Q: What does r²SCAN+SOC give for a neutral Ca vacancy in Ca2ZrPd9 in P4/mmm (24-atom cell, from the pure elements) (remark: doubtful: it includes the strain energy of another functional's geometry)?
A: The formation energy is 3.87 eV.

Q: What does BEEF-vdW give for ScBiS3 in No. 11?
A: The hole eff. mass (directional harmonic avg.) is 0.740 m_e.

Task: estimate the DFT (r2SCAN) result for a (001)-oriented LiBiF4 surface in No. 88 (8.4 Å thick).
Answer: ionization energy 8.08 eV

Task: estimate the r²SCAN+rVV10 result for Ca on the Sc site (site 1 of 2) in YSc3Sb4 in No. 65 (1-in-12 replacement).
Answer: D(E) averaged from about 0.4 eV below to about 0.4 eV above E_F 0.161 states/eV per atom

Task: estimate the r²SCAN+rVV10 result for Sn3SiS6 in No. 146 (remark: doubtful: it relaxed to a cell whose proportions differ from the given one's by over 8%).
Answer: formation energy -0.48 eV/atom

Q: What does DFT (r2SCAN) give for Ni on the Zn site in kesterite Cu2ZnGeTe4 (1-in-4 replacement)?
A: The energy of substitution is 0.93 eV.

Task: estimate the AM05 result for Bi substituting for P in Ta3AsP2 in P-6m2 (1 in 8).
Answer: D(E) averaged from about 0.4 eV below to about 0.4 eV above E_F 0.224 states/eV per atom

Task: estimate the DFT (r2SCAN) result for the (010) surface of MoSi3C4 in Cm (6.1 Å film).
Answer: D(E) averaged from about 0.2 eV below to about 0.2 eV above E_F 0.303 states/eV per atom